{"formula": "Cd2SeTe", "sg": "P4/nmm", "case": "under uniaxial strain of +3% in the [100] direction", "xc": "r²SCAN", "density of states within about 0.2 eV of the Fermi level [states/eV per atom]": 0.230, "energy relative to the unstrained cell [meV/atom]": 4.047, "uniaxial stress, positive in tension [GPa]": 1.771}
{"formula": "Rh2CoRuAl4", "sg": "R-3m", "xc": "GGA-PBEsol", "density of states within about 0.2 eV of the Fermi level [states/eV per atom]": 0.188, "shear modulus (Hill average) [GPa]": 124.2, "Young's modulus (Hill average) [GPa]": 311.3, "elastic constant C11 [GPa]": 378.1, "elastic constant C12 [GPa]": 127.5, "elastic constant C13 [GPa]": 122.9}
{"formula": "ZrTiGe", "sg": "P-62m", "case": "external pressure of 15 GPa", "xc": "GGA-PBEsol", "density of states within about 0.2 eV of the Fermi level [states/eV per atom]": 0.633}
{"formula": "A15 Cr3Os", "xc": "M06-SX", "remark": "doubtful: the average over energy may be far from the value at the Fermi level itself, and can even change the other way", "density of states within about 0.2 eV of the Fermi level [states/eV per atom]": 0.672}
{"formula": "Pb2RuTaO6", "sg": "P4/mmm", "case": "+2% biaxial strain in the (110) plane, other dimensions held", "xc": "r²SCAN", "density of states within about 0.2 eV of the Fermi level [states/eV per atom]": 0.218, "spin polarisation near the Fermi level [%]": -95.63, "largest spin moment on one atom [μB]": 0.763, "energy relative to the unstrained cell [meV/atom]": 12.51, "mean in-plane stress, positive in tension [GPa]": 7.762}
{"formula": "NbSi3C2Ge2", "sg": "P-4m2", "xc": "MS2", "remark": "doubtful", "density of states within about 0.2 eV of the Fermi level [states/eV per atom]": 0.340}
{"formula": "In3BN2P2", "sg": "P3m1", "xc": "LDA", "density of states within about 0.2 eV of the Fermi level [states/eV per atom]": 0.101}
{"formula": "SrPtGe3", "sg": "I4mm", "xc": "vdW-DF-cx", "density of states within about 0.2 eV of the Fermi level [states/eV per atom]": 0.330}
{"formula": "GaSb2Se", "sg": "R3m", "xc": "r²SCAN", "remark": "doubtful: it relaxed to a cell whose proportions differ from the given one's by over 8%", "density of states within about 0.2 eV of the Fermi level [states/eV per atom]": 0.387, "mean Fermi velocity [10⁵ m/s]": 5.062, "energy relative to the C2/m structure [meV/atom]": 82.89}
{"formula": "Ta4Sb2AsP", "sg": "P-3m1", "case": "at the lattice parameters of Hf4Sb2AsP", "xc": "GGA-PBEsol", "density of states within about 0.2 eV of the Fermi level [states/eV per atom]": 0.612, "shear modulus (Hill average) [GPa]": 35.49, "Young's modulus (Hill average) [GPa]": 95.35, "elastic constant C11 [GPa]": 134.3, "elastic constant C12 [GPa]": 75.87, "elastic constant C13 [GPa]": 90.36}
{"formula": "Fe3Co5", "sg": "Pmmm", "xc": "r²SCAN", "density of states within about 0.2 eV of the Fermi level [states/eV per atom]": 0.650, "spin polarisation near the Fermi level [%]": -60.45, "largest spin moment on one atom [μB]": 2.929}
{"formula": "Tl2NaSmCl6", "sg": "Fm-3m", "xc": "SCAN+rVV10", "density of states within about 0.2 eV of the Fermi level [states/eV per atom]": 0.895, "spin polarisation near the Fermi level [%]": 100, "largest spin moment on one atom [μB]": 5.058}
{"formula": "Co3Al2", "sg": "P4/mmm", "case": "+1% biaxial strain parallel to (001)", "xc": "GGA-PBEsol", "density of states within about 0.2 eV of the Fermi level [states/eV per atom]": 0.733, "spin polarisation near the Fermi level [%]": -34.95, "largest spin moment on one atom [μB]": 1.776, "magnetocrystalline anisotropy (positive for an easy axis) [meV/atom]": -0.011, "magnetocrystalline anisotropy per volume (positive for an easy axis) [MJ/m³]": -0.161, "orbital moment of the most magnetic element [μB]": 0.028}
{"formula": "Rh3AgCu2Al2", "sg": "Pmmm", "case": "under uniaxial strain of -0.8% in the [010] direction", "xc": "r²SCAN", "density of states within about 0.2 eV of the Fermi level [states/eV per atom]": 0.343, "energy relative to the unstrained cell [meV/atom]": 0.604, "uniaxial stress, positive in tension [GPa]": -1.856}
{"formula": "Mn6O", "sg": "P-31m", "xc": "GGA-PBEsol", "density of states within about 0.2 eV of the Fermi level [states/eV per atom]": 1.144}
{"formula": "C15 TiCr2", "case": "external pressure of 12 GPa", "xc": "r²SCAN", "density of states within about 0.2 eV of the Fermi level [states/eV per atom]": 0.483}
{"formula": "BaZnCdGa2", "sg": "Imm2", "case": "at the lattice parameters of BaZnInGa2", "xc": "HSE", "density of states within about 0.2 eV of the Fermi level [states/eV per atom]": 0.359, "shear modulus (Hill average) [GPa]": 31.73, "Young's modulus (Hill average) [GPa]": 76.80, "Poisson's ratio (Hill average)": 0.210, "longitudinal speed of sound in a polycrystal [km/s]": 3.717, "transverse speed of sound in a polycrystal [km/s]": 2.252}
{"formula": "ZrNbSe4", "sg": "P2/m", "case": "-1.5% uniaxial strain along [001]", "xc": "r2SCAN+rVV10", "density of states within about 0.2 eV of the Fermi level [states/eV per atom]": 0.416, "energy relative to the unstrained cell [meV/atom]": 2.130, "uniaxial stress, positive in tension [GPa]": -1.847}
{"formula": "ZrNiSi", "sg": "P63mc", "case": "at the lattice parameters of ZrPdSi", "xc": "TASK", "density of states within about 0.2 eV of the Fermi level [states/eV per atom]": 0.221}
{"formula": "U3Si", "sg": "I4/mcm", "case": "+2.4% biaxial strain parallel to (100)", "xc": "r2SCAN+rVV10", "density of states within about 0.2 eV of the Fermi level [states/eV per atom]": 1.918, "energy relative to the unstrained cell [meV/atom]": 21.37, "mean in-plane stress, positive in tension [GPa]": 7.226}
{"formula": "TbCo4Au", "sg": "F-43m", "xc": "PBEsol+SOC", "density of states within about 0.2 eV of the Fermi level [states/eV per atom]": 2.003, "largest spin moment on one atom [μB]": 5.714, "largest orbital moment on one atom, in size [μB]": 1.250}
{"formula": "Zn4PbTe5", "sg": "R-3m", "xc": "HISS", "density of states within about 0.2 eV of the Fermi level [states/eV per atom]": 0.145}
{"formula": "RuPd3Co2Si3", "sg": "Amm2", "xc": "LAK", "density of states within about 0.2 eV of the Fermi level [states/eV per atom]": 0.342, "spin polarisation near the Fermi level [%]": -18.48, "largest spin moment on one atom [μB]": 1.644}
{"formula": "SrCuO2", "sg": "Cmcm", "case": "under uniaxial strain of -3.6% in the [001] direction", "xc": "HSE", "density of states within about 0.2 eV of the Fermi level [states/eV per atom]": 0.107}